{"formula": "FeSbS", "sg": "P21/c", "case": "(001) surface, ending in Sb over S", "xc": "r²SCAN", "specific surface energy [J/m2]": 1.11}
{"formula": "(011)-oriented lead(II) sulfide surface", "sg": "Pnma, No. 62", "case": "outermost layer Pb, subsurface S", "xc": "r2SCAN+rVV10", "specific surface energy [J/m2]": 0.45}